| Crystal | Symmetry | System | Method | Remark | Result |
|---|---|---|---|---|---|
| amorphous In-Ga mixed oxide with a molar In-to-Ga ratio of 1:2 | - | O atom (neighbours Ga at 1.86 Å (which has 4 O), In at 2.07 Å (4 O), In at 2.08 Å (5 O); 1.92 Å from the defect) at an O vacancy (charge +1; the missing O was bonded to 4 In; nearest metals In at 2.2 Å, In at 2.3 Å, In at 2.3 Å, Ga at 3.3 Å and Ga at 3.6 Å) | DFT-r2SCAN | not checked against measurements; a learned potential made the glass; it may ionize in a larger cell; this form is never the stable one in HSE06 | isotropic ¹⁷O hyperfine constant a_iso -109 MHz; ¹⁷O hyperfine tensor eigenvalue closest to zero -101 MHz; ¹⁷O hyperfine principal value (intermediate in magnitude) -102 MHz; largest-magnitude principal value of the ¹⁷O hyperfine tensor -124 MHz |
| single gas-phase pair of neutral Te and Pb atoms | - | collision: head-on, energy: CM frame, electronic state: lowest found | scalar-relativistic MP2 | not checked against measurements; lacks spin-orbit coupling, which matters here | closest-approach distance at 1 eV 2.021 angstrom; closest-approach distance at 3 eV 1.951 angstrom; closest-approach distance at 10 eV 1.797 angstrom; closest-approach distance at 30 eV 1.579 angstrom; closest-approach distance at 100 eV 1.300 angstrom |
| gaseous C6HF5 | - | name: pentafluorobenzene | binary-encounter-Bethe (BEB) theory on Hartree-Fock orbitals with an ωB97M-V threshold | not checked against measurements | total electron-impact ionization cross section Q_ion(70 eV) 12.5 Å²; total electron-impact ionization cross section Q_ion(100 eV) 13.3 Å²; total electron-impact ionization cross section Q_ion(200 eV) 11.9 Å²; total electron-impact ionization cross section Q_ion(500 eV) 7.74 Å²; total electron-impact ionization cross section Q_ion(1000 eV) 4.89 Å² |
| bare Si(100), with buckled dimers (p(2×2)) | - | C atom (in CH3Cl2Si; bonded to 3 H and Si) of reacted SiMeCl3 (split into CH3Cl2Si (on Si) and Cl (on Si)), coverage 0.85 per nm² | r2SCAN on r2SCAN+rVV10 geometries | other products may be lower | Bader effective charge of carbon in the ground state -0.73 e; C Bader charge (core-hole state, incl. hole charge) -1.41 e; change in adsorbate Bader electron population from the ground state to the core-hole state (overestimates electron transfer) 0.43 |
| Rh | Fm-3m | interstitial N at the intrinsic stacking fault on (111) | DFT-r2SCAN | not checked against measurements | minimum segregation energy over the fault sites (E_seg < 0 when bound) 0.033 eV; E_seg at the most stable site near the fault, negative for binding 0.006 eV |
| a-Si3N4 with mixed NH2/NH termination (restructured, 3.4 NH2 groups/nm² exchanged for Br) | - | A = 1.16 nm² per surface cell | r2SCAN+rVV10 | a rebuilt layer, which a real surface needn't reach; one patch of a glass that a learned potential made | valence band edge of the top half of the slab, referenced to the vacuum level -6.18 eV; E_CBM − E_vac for the slab's top half -1.88 eV |
| BF3 adsorbed on the Mo(110) surface | - | - | rev-vdW-DF2 | this method missed its lab check on binding energies | ΔG of adsorption at 200 °C and a pressure of 10 Pa, harmonic adsorbate model 0.54 eV; ΔG of adsorption at 300 °C and a pressure of 10 Pa, harmonic adsorbate model 0.78 eV; ΔG of adsorption at 400 °C and a pressure of 10 Pa, harmonic adsorbate model 1.02 eV |
| (101) facet of SiO2 in the α-cristobalite phase capped with 4.9 F per nm² | - | C atom (bonded to H and 2 C; one of 3 alike) of intact adsorbed pyridine, surface coverage 0.61 nm⁻² | r2SCAN ΔSCF on r2SCAN+rVV10 geometries | not checked against measurements | core-level C 1s binding-energy shift (relative to C bonded to H and 2 C in gaseous pyridine, 1.39 and 1.39 Å from its heavy neighbours) 0.99 eV; initial-state part of the C 1s shift (relative to C bonded to H and 2 C in gaseous pyridine, 1.39 and 1.39 Å from its heavy neighbours) 1.65 eV; final-state (screening) part of the C 1s shift (relative to C bonded to H and 2 C in gaseous pyridine, 1.39 and 1.39 Å from its heavy neighbours) -0.66 eV |
| gaseous OsOF2⁻ | - | doublet, anion of: difluorooxoosmium | r2SCAN-D4//ωB97X-D3(BJ) | - | electronic energy of the S = 3/2 state relative to the S = 1/2 state 0.27 eV |
| dissociation of adsorbed SiCl2 into SiCl* and Cl* on Si-terminated t-MoSi2(112) (tetragonal) | - | - | rev-vdW-DF2 | - | chlorine-silicon distance in the activated complex (bond being broken) 2.32 angstrom; abs(ν_imag) at the TS, rigid slab 59 cm-1; net adsorbate charge at the transition state from Bader analysis -0.40 e; E_ZPE(TS) − E_ZPE(IS) -0.02 eV |
| gaseous GaH3(NMe3)⁺ | - | doublet, cation of: trihydrido(trimethylamine)gallium | ωB97X-D3(BJ) | - | max. bond angle H-Ga-N 114 degrees |
| an O vacancy near the interface of SiO2 on Si3N4 | - | 0.4 Å into the amorphous Si3N4 from interface 2, at a site bonded to 2 Si | TASK | one site in one model; the same calculation in HSE06 missed its lab check | effective U for charge state +1 -1.00 eV |
| gaseous TaF3Cl2 | - | name: dichlorotrifluorotantalum | binary-encounter-Bethe (BEB) theory on Hartree-Fock orbitals with an ωB97M-V threshold | not checked against measurements; Hartree-Fock's electronic state may differ from DFT's | k_ion (Maxwellian electrons, kBT = 2 eV) 7.1e-17 m³/s; k_ion (Maxwellian electrons, kBT = 3 eV) 9.2e-16 m³/s; k_ion (Maxwellian electrons, kBT = 5 eV) 8.6e-15 m³/s; k_ion (Maxwellian electrons, kBT = 10 eV) 5.9e-14 m³/s |
| a bilayer of α-In2Se3 (fourfold side down) on α-In2Se3 (fourfold side up) sliding from AcBbA BcCaB to AcBbA CaAbC stacking | - | under a vertical pressure of 1 GPa, sites lettered from the bottom, anions in capitals | DFT (LDA) | not checked against measurements; a layer's own planes slip at some shifts, so it may keep its form only by symmetry | lattice constant set equal to that of the freestanding monolayer 3.982 angstrom; change in electrostatic potential difference across the slab (vacuum above minus vacuum below) 36.0 mV; switchable 2D polarisation (half the magnitude of the change in vertical dipole per unit area) 0.159 pC/m; peak interlayer shear stress τ_max 549 MPa |
| clean Ru(0001) | - | bis(cyclopentadienyl)ruthenium adsorbed on a full inhibitor layer of butanal (bound by butanal → C4H7O* + ½ H2; 3.8 per nm²), 1.57 nm² supercell, gas pressure 10 Pa | transition-state theory on optB88-vdW//r2SCAN+rVV10 | not checked against measurements; with estimated vibrations | log10 of the equilibrium fractional coverage by the intact molecule at 250 °C, ignoring reactions -5.2 |
| cubic cobalt monoaluminide (CoAl) | #221 | cleavage along the (111) plane, split across an interplanar gap of 0.81 Å, exposing aluminum on one face and cobalt on the opposite face | RPBE on rescaled r2SCAN geometries | not checked against measurements; may be of another magnetic state | Griffith work of fracture after relaxation in a 1×1 in-plane cell (both fracture surfaces together) 4.84 J m-2; ideal work of separation W_sep to create two unrelaxed surfaces 4.98 J m-2; rigid-block cohesive strength estimated at the separation of maximum traction in r2SCAN 31.0 GPa |